Crystal; Space group; Theory; Remark; Formation enthalpy [eV atom⁻¹]; observed
Co9NbTaTi; P4mm; MS2; -; -0.24; -
divanadium nitride; R-3m; r2SCAN meta-GGA; -; -0.96; V2N (P-31m): formation enthalpy -264.5 kJ/mol (298 K)
CdSiN2; P3m1; PET-OMAD-S (machine-learned potential); -; -0.24; -
As2Ba2Cu3O2; I4/mmm; r2SCAN meta-GGA; doubtful: it includes the strain energy of another functional's geometry; -1.18; -
CTaW; C2/m; GGA-PBE; -; -0.38; -
Hf3SnO8; Amm2; r2SCAN meta-GGA; -; -3.34; -
BInNP; P-6m2; rev-vdW-DF2; -; 1.87; -
AlBiFe4Pd2; R3m; PET-OMat-S (machine-learned potential); -; 0.00; -
MoS8VW2; Pmm2; PBE+D3(BJ); -; -0.98; -
C3Hf2Si3Sn2; R3m; PET-OMat-S (machine-learned potential); -; 0.26; -
NbSb2Ta; Cm; WC; -; -0.03; -
WHfS2Se2; P-6m2; GGA-PBE; doubtful: it includes the strain energy of another functional's geometry; -0.90; -